{"compound": "bare W(110)", "system": "reaction C5H13O2Si* + H2O → C5H14O2Si + OH* at a full inhibitor layer of trimethoxy(propyl)silane (bound by Si(nPr)(OMe)3 → SiC5H13O2* + CH2O* + ½ H2; 2.0 per nm²), 1.48 nm² cell", "method": "optB88-vdW//r2SCAN+rVV10", "remark": "r2SCAN+rVV10 missed its lab check on layers' densities and losses; the reference surface relaxed to a lower form", "reaction energy between isolated reactants and isolated products [eV]": 0.79}
{"compound": "elementary step Rh(CH2CHCH2)(CH2CCH2)* → Rh(CH2CHCH2)* + CH2CCH2* on Si-terminated RhSi(011) in the MnP structure (b < a < c setting)", "method": "rev-vdW-DF2", "remark": "this method puts whole depositions too far uphill", "energy change of the surface reaction, each species adsorbed on its own [eV]": 0.02}
{"compound": "ring-opening of surface-bound cyclo[CCCHCHCH] into CCHCHCHC* on the aluminum/iridium-terminated (110) facet of IrAl", "method": "RPBE//rev-vdW-DF2", "remark": "not checked against measurements", "energy change of the surface reaction, each species adsorbed on its own [eV]": -0.35}
{"compound": "Cu2O(100) with 5.6 bridging OH per nm² (a model of copper's native oxide)", "system": "reaction Hf(NMe2)4 → Hf(NMe2)3* + NMe2* (Hf(NMe2)4 = tetrakis(dimethylamido)hafnium) at a full inhibitor layer of 3-hexyne (bound by hexyne + H* → C6H11*; 2.8 per nm²), 1.43 nm² cell", "method": "HSE06-D3(BJ)//r2SCAN+rVV10", "remark": "not checked against measurements; a product has no bond to the surface, and might desorb; a surface atom is drawn up, over an unknown barrier", "energy of the adsorbed products relative to the separated reactants [eV]": 1.23}
{"compound": "CH2NH2* fragmentation step giving CH2* + NH2* on an Ru(10-15) slab", "method": "optB88-vdW//rev-vdW-DF2", "remark": "not checked against measurements", "energy change of the surface reaction, each species adsorbed on its own [eV]": -0.52}
{"compound": "CH2C(CH)N* → CH2CN* + CH* on Si-terminated TaSi2(10-12)", "method": "rev-vdW-DF2", "remark": "not checked against measurements", "energy change of the surface reaction, each species adsorbed on its own [eV]": 0.25}
{"compound": "the reaction RhCl3* + H* → RhCl2* + HCl* on Rh(111)", "method": "optB88-vdW//rev-vdW-DF2", "remark": "this method puts whole depositions too far uphill", "energy change of the surface reaction, each species adsorbed on its own [eV]": 1.18}
{"compound": "the reaction MoO2Br* → MoO2* + Br* on Si-terminated tetragonal MoSi2(112)", "method": "r2SCAN+rVV10//rev-vdW-DF2", "remark": "this method puts whole depositions too far uphill; the surface itself rearranges", "energy change of the surface reaction, each species adsorbed on its own [eV]": -0.31}
{"compound": "bare Ir(111) surface", "system": "reaction WF5* → WF4* + F* (further dissociation; following WF6 → WF5* + F*; the grafted W is bonded to three Ir of the surface), 1.02 nm² cell", "method": "r2SCAN+rVV10", "remark": "not checked against measurements", "ΔrE [eV]": 0.13}
{"compound": "H-containing amorphous SiBCN (8 at.% H, simulated as Si28B24N54C8H10)", "system": "reaction Si-N + NH3 → Si-NH2 + H-N of one molecule with one Si-N bond, at one 1.71 Å bond picked for a low transition state, with the attacked Si bonded to 2 N and 1 C, and the leaving N to 3 Si at angles of 112° and 114° to the bond", "method": "PBE0-D3(BJ) on r2SCAN+rVV10 geometries", "remark": "the same calculation in r2SCAN+rVV10 missed its lab check on reaction energies; the glass is a bond-switching model; this glass's gap and easiest reactions may be those of defects; the attacked bond doesn't fully break", "reaction energy relative to the gas-phase molecule and the pristine glass (negative = exothermic) [eV]": -1.02}
{"compound": "*NHN → *N2 + *H over Mo(321)", "method": "r2SCAN+rVV10//rev-vdW-DF2", "remark": "not checked against measurements", "energy change of the surface reaction, each species adsorbed on its own [eV]": -1.06}
{"compound": "H-passivated Si(001)-(2×1) with rebonded SB step edges", "system": "reaction SiHCl(g) + H* → SiH2Cl* (insertion in a surface bond) at a surface Si atom that is rebonded to a step, 4.73 nm² cell", "method": "r2SCAN+rVV10", "remark": "not checked against measurements; other bonds change too; the product isn't quite the equation's", "reaction energy with the separated reactants as the zero of energy, to the product [eV]": -0.90}
{"compound": "*AlH3 → *AlH2 + *H over Cu(111)", "method": "RPBE//rev-vdW-DF2", "remark": "this method puts whole depositions too far uphill", "energy change of the surface reaction, each species adsorbed on its own [eV]": -0.07}
{"compound": "dissociation of adsorbed AlBr2I into AlBrI* and Br* on Al-terminated Al3Ta(110)", "method": "rev-vdW-DF2", "remark": "this method puts whole depositions too far uphill", "energy change of the surface reaction, each species adsorbed on its own [eV]": 0.34}
{"compound": "the reaction TiBr4* + AlH3* → AlH3Br* + TiBr3* on Al-terminated Al3Ti(110)", "method": "rev-vdW-DF2", "remark": "this method puts whole depositions too far uphill; the program warned about an electronic state", "energy change of the surface reaction, each species adsorbed on its own [eV]": 0.09}
{"compound": "the reaction cyclo[C(CH2CH3)CH2CH2CHCH]* → EtCpH* + H* on Si-terminated NiSi2(111)", "system": "EtCpH: 1-ethylcyclopentadiene", "method": "rev-vdW-DF2", "remark": "not checked against measurements", "energy change of the surface reaction, each species adsorbed on its own [eV]": 0.25}
{"compound": "a-Si3N4 surface bearing 4.3 NH2 groups and 4.3 NH groups per nm²", "system": "reaction SiMe2Cl2 → SiC2H6Cl* + Cl* (SiMe2Cl2 = dichlorodimethylsilane), 1.16 nm² cell", "method": "optB88-vdW//r2SCAN+rVV10", "remark": "not checked against measurements; its edge-sharing tetrahedra may be unusually reactive; one patch of a glass that a learned potential made; the slab has a lower form", "energy of the adsorbed products relative to the separated reactants [eV]": -0.95}
{"compound": "amorphous InGaZnO4 surface bearing 6.9 OH groups per nm²", "system": "reaction O-H* + O-Ta(NMe2)4* → (O)2Ta(NMe2)3* + HNMe2 (later ligand exchange; following O-H* + Ta(NMe2)5 → O-Ta(NMe2)4* + HNMe2; the grafted Ta is bonded to two O of the surface), 1.16 nm² cell", "method": "RPBE//r2SCAN+rVV10", "remark": "not checked against measurements; one patch of a glass that a learned potential made", "net reaction energy to the desorbed, separated products [eV]": 0.40, "energy change of reaction up to the adsorbed products [eV]": 0.77, "energy cost of desorbing the gaseous product from the surface [eV]": -0.36}
{"compound": "the reaction SiBrI* → SiI* + Br* on Si-terminated NbSi2(10-12)", "method": "optB88-vdW//rev-vdW-DF2", "remark": "not checked against measurements; a pose with a barely broken bond is lower", "energy change of the surface reaction, each species adsorbed on its own [eV]": -0.87}
{"compound": "hydroxylated monoclinic ZrO2 (-111) surface with a bridging OH density of 4.5 nm⁻²", "system": "reaction [C4H9O]* + Ru(tmm)(CO)3 → [C4H9O]Ru(tmm)(CO)2* + CO (Ru(tmm)(CO)3 = tricarbonyl(trimethylenemethane)ruthenium) at a full inhibitor layer of butanal (bound by butanal + H* → C4H9O*; 3.0 per nm²), 1.33 nm² cell", "method": "optB88-vdW//r2SCAN+rVV10", "remark": "not checked against measurements; the separated products may be too high", "reaction energy between isolated reactants and isolated products [eV]": 1.26}
{"compound": "decomposition of adsorbed SiHOCH(CH2N(CH3)2)(CH3) to adsorbed 1-dimethylamino-2-propoxide and adsorbed SiH on Ni(111)", "system": "dmap: 1-dimethylamino-2-propoxide", "method": "rev-vdW-DF2", "remark": "not checked against measurements", "energy change of the surface reaction, each species adsorbed on its own [eV]": 0.23}
{"compound": "bare C54-TiSi2(001)", "system": "reaction [C4H9S]* + MoO2Cl2 → Cl* + [C4H9S]MoO2Cl at a full inhibitor layer of butanethiol (bound by BuSH → C4H9S* + H*; 5.1 per nm²), 1.57 nm² cell", "method": "rev-vdW-DF2//r2SCAN+rVV10", "remark": "not checked against measurements; the slab has a lower form", "reaction energy between isolated reactants and isolated products [eV]": 0.26}
{"compound": "a-SiO2 with an OH site density of 4.1 sites/nm²", "system": "reaction PH3 → PH2* + H* (with the H going to the surface's O, opening one of the surface's Si-O bonds), 1.45 nm² cell", "method": "HSE06-D3(BJ)//r2SCAN+rVV10", "remark": "not checked against measurements; one patch of a glass that a learned potential made; the slab has a lower form", "energy of the adsorbed products relative to the separated reactants [eV]": 0.59}
{"compound": "a-HfO2", "system": "reaction Hf-O + NH3 → Hf-NH2 + H-O of one molecule with one Hf-O bond, at one 2.2 Å bond picked as typical, with the attacked Hf bonded to 6 O, and the leaving O to 4 Hf at angles of 99°, 102° and 105° to the bond", "method": "rev-vdW-DF2 on r2SCAN+rVV10 geometries", "remark": "the same calculation in r2SCAN+rVV10 missed its lab check on reaction energies; a learned potential made the glass; other bonds change too; the search is unsure in glasses with a metal; the attacked bond doesn't fully break", "reaction energy relative to the gas-phase molecule and the pristine glass (negative = exothermic) [eV]": 1.96}
{"compound": "Al(CH3)3I(a) → Al(CH3)2I(a) + CH3(a), Al3Sc(111), Al/Sc termination", "method": "RPBE//rev-vdW-DF2", "remark": "this method puts whole depositions too far uphill; an adsorbate has partly split", "energy change of the surface reaction, each species adsorbed on its own [eV]": -0.22}
{"compound": "amorphous MoO3 with 4.1 × 10¹⁴ OH/cm² (model of Mo native oxide)", "system": "reaction AcOH → OAc* + H* (by O-H scission; AcOH = acetic acid), 1.46 nm² cell", "method": "ωB97M-V//r2SCAN+rVV10", "remark": "not checked against measurements; one patch of a glass that a learned potential made", "energy of the adsorbed products relative to the separated reactants [eV]": -0.54}
{"compound": "otherwise clean Si(001)-(2×1) surface", "system": "reaction H* + H* → H2(g) (recombinative desorption) at facing atoms of two dimer rows (Si-H and Ge-H), 2.36 nm² cell", "method": "r2SCAN+rVV10", "remark": "not checked against measurements; a bare dimer is flat rather than buckled in some state; a state with two lone dangling bonds may have a lower, spin-polarized form", "net reaction energy to the desorbed, separated products [eV]": 1.48}
{"compound": "the reaction Ti(NH2)CpCl* → Ti(NH2)(Cp)* + Cl* on N/Ti-terminated TiN(100)", "method": "r2SCAN+rVV10//rev-vdW-DF2", "remark": "this method puts whole depositions too far uphill", "energy change of the surface reaction, each species adsorbed on its own [eV]": 0.64}
{"compound": "the reaction Ru(Me-amd)2(CO)2* + H* → Ru(Me-amd)(CO)2* + HMe-amd* on Ru/Si-terminated CsCl-type RuSi(110)", "system": "HMe-amd: N,N'-dimethylacetamidine, Me-amd: N,N'-dimethylacetamidinate", "method": "r2SCAN+rVV10//rev-vdW-DF2", "remark": "this method puts whole depositions too far uphill", "energy change of the surface reaction, each species adsorbed on its own [eV]": -2.84}
{"compound": "amorphous Al2O3 with 7.2 OH per nm²", "system": "reaction Mo(cht)(CO)3 → Mo(cht)(CO)2* + CO (Mo(cht)(CO)3 = tricarbonyl(cycloheptatriene)molybdenum) at a full inhibitor layer of ethanol (bound by EtOH + OH* → C2H5O* + H2O; 5.4 per nm²), less one molecule per cell,, 1.11 nm² cell", "method": "HSE06-D3(BJ)//r2SCAN+rVV10", "remark": "not checked against measurements; a spectator ligand has slipped on or left its metal; one patch of a glass that a learned potential made; the separated products may be too high; the slab has a lower form", "reaction energy between isolated reactants and isolated products [eV]": 1.43}
{"compound": "amorphous Ta2O5", "system": "reaction Ta-O + H2O → Ta-OH + H-O of one molecule with one Ta-O bond, at one 2.07 Å bond picked as typical, with the attacked Ta bonded to 6 O, and the leaving O to 3 Ta at angles of 106° and 106° to the bond", "method": "rev-vdW-DF2 on r2SCAN+rVV10 geometries", "remark": "the same calculation in r2SCAN+rVV10 missed its lab check on reaction energies; a learned potential made the glass; other bonds change too; the search is unsure in glasses with a metal; the attacked bond doesn't fully break", "reaction energy relative to the gas-phase molecule and the pristine glass (negative = exothermic) [eV]": 0.68}
{"compound": "reaction CH4* → CH3* + H* on Al-terminated θ-CuAl2(001) precovered with 4.1 CH3 per nm²", "system": "1.46 nm² cell", "method": "optB88-vdW//rev-vdW-DF2", "remark": "not checked against measurements; the surface itself rearranges", "energy change of the surface reaction, each species adsorbed on its own [eV]": 0.14}